## LaNiGa [P21/c], (001) surface, ending in Ni over LaGa
r2SCAN meta-GGA results
work function Φ: 3.56 eV

## O17 V9 (1$\bar{1}$1) surface [#2], outermost layer 2 O (out of VO$_{3}$), subsurface a half-occupied layer of O, VO (out of V$_{2}$O), V, V$_{2}$O, O, 2 O, O, VO$_{2}$ (out of VO$_{3}$) and V
r2SCAN meta-GGA results
work function Φ: 5.47 eV